Simulation summary

The (1 1 0) surface of Y5Ir4Ge10 in P4/mbm, no. 127 was studied in r2SCAN, where its work function Φ equals 3.48 eV.
The (111) surface of K3VO4 in P213 was studied in r2SCAN (remark: may be polar), where its surface energy σ equals 0.40 J m-2.
CsSc2W6Si6N18 in C2/m, no. 12 was studied in r2SCAN, where its tensile modulus equals 113 GPa.
GaAlN2 in P3m1, no. 156 was studied in an optimally tuned hybrid (PBE-based), where its tuned percentage of short-range HF exchange equals 28.3 % and its WF spread Ω for the orbital used to tune the hybrid equals 1.32 Å².
Within an optimally tuned hybrid with spin-orbit coupling, Mg2As2O7 in P21/c, no. 14 is found to have a calculated VBM–CBM gap of 7.00 eV.
Within r2SCAN+U+rVV10, for its lowest face, NiV2MoO9 in C2/m, no. 12 is found to have a specific surface energy of 0.17 J m-2 and an E_vac − E_VBM for this surface of 8.92 eV.
Within r2SCAN, Fe19As10 in P4 is found to have a heat of formation of -0.04 eV/atom.
Within r2SCAN, V17S32 in P1, no. 1 is found to have a mass density of 3.52 g/cc, a decomposition energy ΔE_d (compound minus competing phases) of 26 meV atom⁻¹ and an energy of cohesion of 4.61 eV/atom.